At the HISS level, Si on Y's site in cubic Y2O3 [Ia-3] (on the Y site with 6 O neighbours at a mean 2.28 Å, net spin 1 μB at charge 0 and 0 μB at charge -1, in a metastable form at charge 0) (remark: it has rearranged away from the named sites; one charge is never the lowest (negative U); the host also self-traps holes; such values missed their lab check) shows an emission width at 0 K (hole capture at charge -1) of 0.64 eV.
According to B3LYP-D4/C-PCM, the intermediate in the aqueous oxidation of the Si-H bond of Si(SiH3)2F-H (a cluster model of silicon) by H2O2 with NH3 (3 further explicit waters, etchant at 1 mol/L, its parts already together, multistep oxidation; at this point: adduct) has a Si-H distance (bond to the leaving group) of 1.490 Å, a Si-O distance (new bond) of 1.885 Å and an angle between the new bond and the bond to the leaving group of 89 degrees.
At the PBE0-D3(BJ)//ωB97X-D3(BJ) level, the product complex of the gas-phase ligand exchange GeCl3CH2CH3 + Zn(C2H5)2 → GeCl2(CH2CH3)2 + Zn(C2H5)Cl (singlet) (remark: not checked against measurements) shows an enthalpy at 298 K relative to the separated reactants of -133.7 kJ/mol.
According to ωB97M-V/C-PCM//B3LYP-D4, the aqueous oxidation of the Cd-Se bond of Cd(OH)(H2O)2-SeH (a cluster model of CdSe) by Br2 (3 further explicit waters, etchant at 1 mol/L, multistep oxidation) (remark: this method missed its lab check; no saddle was found, so a constrained structure stands in for it; includes the metal's uptake of water; the metal may hold too few waters) has a Gibbs energy of the first transition state relative to the separated reactants (Se-Br forms, 25 °C) of -4.1 kJ/mol and a Gibbs energy of the third transition state relative to the separated reactants (Se-Br forms, 25 °C) of -87.9 kJ/mol.
At the r2SCAN+rVV10 level, the etch step (*Cl)(*SbCl)GaCl2 → the surface without it + GaCl3(g) (GaCl3 leaving; once the site has reacted with 3 Cl2) on bare GaSb(110) (1.58 nm² cell) (remark: not checked against measurements; it's only for a move to another site; other bonds change too; the saddle may be that of another motion) shows an activation barrier (from an intermediate) of 0.74 eV, a reverse barrier (from the adsorbed products) of 1.24 eV and an overall barrier (largest rise from any state to a later one, desorption included) of 1.54 eV.
According to ωB97M-V//ωB97X-D3(BJ), the gas-phase reaction Rh(Me-amd)(CO)2 + HF → RhH(Me-amd)F(CO)2 (Me-amd: N,N'-dimethylacetamidinate) (remark: this method missed its lab check on activation energies) has an activation enthalpy at 298 K (from separated reactants, singlet path) of 160.6 kJ/mol.
According to r2SCAN+rVV10, HfCp(NMe2)3 adsorbed on GaN(0001), with NH2 on three in four of the top Ga atoms and NH3 on the rest (non-dissociative adsorption, θ = 0.95 nm⁻²) (remark: not checked against measurements; the slab has an unscreened polarization field) has an adsorption energy (negative if bound) of -0.79 eV.
According to r2SCAN ΔSCF on r2SCAN+rVV10 geometries, an O atom (bonded to C and Ga; accepting 2 H bonds from O) of intact adsorbed GaMe2(OiPr) on α-cristobalite SiO2(101) with 4.9 single silanols per nm² (coverage 0.61 per nm²) (remark: its lab check passed, but had no case like this) has a core-level O 1s binding energy (from the vacuum level of the adsorbate-free surface, calibrated to one measured line) of 536.80 eV, a core-level O 1s binding-energy shift (relative to the substrate's own line) of -1.17 eV, an initial-state part of the O 1s shift (relative to the substrate's own line) of -0.50 eV and a final-state (screening) part of the O 1s shift (relative to the substrate's own line) of -0.67 eV.
At the RPBE//r2SCAN+rVV10 level, the reaction Ga(CH3)2* → GaCH3* + CH3* (decomposition of an adsorbed fragment; the group's CH3 moves to a surface Al atom that is three or more bonds from its site, and its Ga atom bonds to a surface As atom that is two bonds from its site) at two bonded surface atoms (Al-CH3 and As-Ga(CH3)2) on otherwise clean AlAs(110) (1.36 nm² cell) (remark: r2SCAN+rVV10 missed its lab check on barriers) shows an activation barrier of 0.74 eV and a reverse barrier of 0.26 eV.
According to r2SCAN, interstitial Ga near the interface of amorphous HfO2 on amorphous InGaZn4O7 (0.1 Å into the amorphous HfO2 from interface 2, bonded to 5 O at charge +3, bonded to 5 O at charge +1) (remark: one site in one model; a metastable level in HSE06; the same calculation in HSE06 missed its lab check) has a transition level above valence band of amorphous InGaZn4O7 (+2/+1) of 1.30 eV.
According to LAK on r2SCAN geometries, an In atom (bonded to 5 O at 2.00 to 2.31 Å) in amorphous In-Ga-Zn-O (In:Ga:Zn = 10:1:1) (quenched sample no. 7, free of defects) (remark: such values missed their lab check, which had only other elements; a learned potential made the glass) has a quadrupole coupling C_Q of ¹¹⁵In of -349 MHz.
At the PBEsol with a finer k-mesh on r2SCAN+rVV10 geometries level, a shorted capacitor of wurtzite Al0.67Sc0.33N (0001) between Mo(110) electrodes (8 cation planes thick, ordered alloy with zigzag chains of the rarer cation, bcc Mo strained to fit the film, abrupt single-domain model, with Ta in place of the metal of the electrode's first plane at its top interface) (remark: not checked against measurements) shows an energy difference between the polarities (polarized up minus down) of 0.19 J/m².